At the rev-vdW-DF2 level, the reaction MoOCl4* → MoOCl3* + Cl* on Mo(321) precovered with 10.8 O per nm² (1.11 nm² cell) (remark: this method missed its lab check on clean surfaces' barriers; the barrier may be too high, as the path starts above the reactants' lowest state; the layer rearranges into a higher form than its reference, and a lower one may exist) shows a transition-state energy relative to the gas-phase reactant of -2.50 eV and a transition-state energy relative to that on the clean surface, both referenced to the gas phase of 4.29 eV.